| formula | space group | system | theory | result |
|---|---|---|---|---|
| KRhGeSeS3 | R-3 | (0001) surface | DFT-r2SCAN | specific surface energy 0.07 J m⁻² |
| Ca16Hf15TeO48 | P1 | - | PBE0 | magnetization M 0.00 μB per atom |
| strontium iridium oxide Sr2Ir3O8 | C2/m | - | r2SCAN+rVV10 | density 8.12 g/cc; formation energy with respect to competing phases 56 meV/atom; atomisation energy per atom 5.44 eV atom⁻¹ |
| lithium scandium hafnium nitride Li2ScHfN3 | P2/m | - | DFT-HSE06 | calculated E_gap 1.96 eV |
| CsMgI3 | P63/mmc | (10-11) surface | r2SCAN+rVV10 | specific surface energy 0.23 J m⁻² |
| titanium tantalum nitride Ti3TaN4 | Pm-3m | - | r2SCAN+rVV10 | magnetization M 0.00 μB per atom |
| Li2HfTeO6 | R-3 | - | DFT-r2SCAN | magnetization M 0.00 μB per atom |
| vacancy-ordered double perovskite Cs2PtI6(111) | - | - | DFT-r2SCAN | ionization potential 5.67 eV |
| osmium tungsten sulfide OsW17S36 | Amm2 | - | DFT-HSE06 | calculated E_gap 0.00 eV |
| rubidium yttrium hafnium oxide RbYHf2O6 | P2_1/c | - | DFT-r2SCAN | weighted surface energy of the Wulff shape 0.38 J m⁻²; percentage area of the main crystallographic form in the equilibrium habit 79 %; flatness of the Wulff construction 6.6; elongation ratio of the Wulff shape 1.08; sphericity of the Wulff shape 0.53; formation energy E_f of 5 nm NPs -3.421 eV atom⁻¹ |
| beryllium thorium nitride Be4ThN4 | I4_1/amd | - | DFT-HSE06 | calculated E_gap 2.63 eV |
| V3WC4 | Pm-3m | (100) surface | DFT-r2SCAN | specific surface energy 1.32 J m⁻² |